{"compound": "Si3As4", "space_group": "P-43m, no. 215", "method": "PBEsol", "remark": "doubtful: the gap is so narrow that the bands may be inverted", "harmonic mean of the directional hole effective masses [mₑ]": 0.306}
{"compound": "CdZn6Se7", "space_group": "R3m, no. 160", "system": "(0001) in-plane biaxial strain of +1.5%, no out-of-plane cell relaxation", "method": "PBEsol", "harmonic mean of the directional hole effective masses [mₑ]": 0.317, "energy relative to the unstrained structure [meV atom⁻¹]": 4.581, "mean biaxial stress (tension positive) [GPa]": 2.048}
{"compound": "dry ice (CO2)", "system": "at 1 gigapascals", "method": "LDA", "remark": "doubtful", "harmonic mean of the directional hole effective masses [mₑ]": 3.337}
{"compound": "C20H20S2", "space_group": "P-1, no. 2", "system": "at 2 gigapascals", "method": "r²SCAN", "remark": "doubtful", "harmonic mean of the directional hole effective masses [mₑ]": 2.038}
{"compound": "ZnBe2S3", "space_group": "Cc, no. 9", "method": "LDA", "harmonic mean of the directional hole effective masses [mₑ]": 0.451}
{"compound": "C5H8F4N2O", "space_group": "C2/c, no. 15", "system": "biaxial ε_∥ = +1.5%, (001) plane", "method": "r2SCAN+rVV10", "remark": "doubtful", "harmonic mean of the directional hole effective masses [mₑ]": 8.094}
{"compound": "C16H10ZnN4O2", "space_group": "P-1, no. 2", "system": "at 1 gigapascals", "method": "vdW-DF3-opt2", "harmonic mean of the directional hole effective masses [mₑ]": 1.987}
{"compound": "BaSrTi2O6", "space_group": "R3m, no. 160", "method": "r²SCAN", "remark": "doubtful", "harmonic mean of the directional hole effective masses [mₑ]": 1.200}
{"compound": "C7H5Cl2NO2", "space_group": "P-1, no. 2", "method": "r2SCAN+D3(BJ)", "remark": "doubtful", "harmonic mean of the directional hole effective masses [mₑ]": 4.131}
{"compound": "GaAl4As5", "space_group": "I-4m2", "system": "+2% uniaxial strain along [110]", "method": "vdW-DF", "harmonic mean of the directional hole effective masses [mₑ]": 0.230}
{"compound": "rhombohedral Lu6MoO12", "space_group": "R-3, no. 148", "method": "r²SCAN", "remark": "doubtful", "harmonic mean of the directional hole effective masses [mₑ]": 2.143}
{"compound": "Be2CuScTe4", "space_group": "Ama2, no. 40", "method": "r²SCAN", "harmonic mean of the directional hole effective masses [mₑ]": 0.870, "energy per atom referenced to the I-42m atomic arrangement [meV atom⁻¹]": 7.074}
{"compound": "C4H4S2", "space_group": "P21, no. 4", "method": "LDA", "remark": "doubtful", "harmonic mean of the directional hole effective masses [mₑ]": 3.563}
{"compound": "layered perovskite Sr2Nb2O7", "space_group": "Cmc21, no. 36", "system": "-3% [100] uniaxial strain, lateral dimensions fixed", "method": "PBEsol", "harmonic mean of the directional hole effective masses [mₑ]": 1.917, "energy relative to the unstrained structure [meV atom⁻¹]": 12.75, "applied uniaxial stress (σ > 0 for tension) [GPa]": -9.511}
{"compound": "MgSc2SiS6", "space_group": "R-3, no. 148", "method": "r²SCAN", "harmonic mean of the directional hole effective masses [mₑ]": 0.463, "G_VRH [GPa]": 35.93, "VRH Young's modulus [GPa]": 92.12, "second-order elastic constant C11 [GPa]": 117.2, "second-order elastic constant C12 [GPa]": 43.63}
{"compound": "MgLi2TiS4", "space_group": "I-42m, no. 121", "method": "PBEsol", "harmonic mean of the directional hole effective masses [mₑ]": 1.548, "G_VRH [GPa]": 12.91, "VRH Young's modulus [GPa]": 35.06, "second-order elastic constant C11 [GPa]": 57.60, "second-order elastic constant C12 [GPa]": 39.00}
{"compound": "Si2H7NS", "space_group": "Cc, no. 9", "method": "LDA", "remark": "doubtful", "harmonic mean of the directional hole effective masses [mₑ]": 1.711}
{"compound": "SnSiGeO6", "space_group": "P1", "method": "WC", "remark": "doubtful", "harmonic mean of the directional hole effective masses [mₑ]": 3.735}
{"compound": "InAlSe2", "space_group": "I-42d, no. 122", "system": "at 1 gigapascals", "method": "WC", "harmonic mean of the directional hole effective masses [mₑ]": 0.430}
{"compound": "Fr3Rb2AgSbP", "space_group": "R3m, no. 160", "system": "cell parameters taken from Fr3K2AgSbP", "method": "r²SCAN", "harmonic mean of the directional hole effective masses [mₑ]": 1.021}
{"compound": "Cd3Zn2STe4", "space_group": "Cm", "method": "r²SCAN", "harmonic mean of the directional hole effective masses [mₑ]": 0.244}
{"compound": "zinc-blende BeS", "space_group": "F-43m", "system": "-2% biaxial strain in the (001) plane", "method": "PBEsol+D3(BJ)", "harmonic mean of the directional hole effective masses [mₑ]": 0.447, "energy relative to the unstrained structure [meV atom⁻¹]": 6.784, "mean biaxial stress (tension positive) [GPa]": -3.765}
{"compound": "CsRbHgTe", "space_group": "P4222, no. 93", "method": "PBEsol", "harmonic mean of the directional hole effective masses [mₑ]": 0.694, "energy per atom referenced to the F-43m atomic arrangement [meV atom⁻¹]": -4.030}
{"compound": "SrTi3O7", "space_group": "P21/m", "system": "-2% uniaxial strain along [100]", "method": "PBEsol", "harmonic mean of the directional hole effective masses [mₑ]": 2.133, "energy relative to the unstrained structure [meV atom⁻¹]": 2.695, "applied uniaxial stress (σ > 0 for tension) [GPa]": -3.428}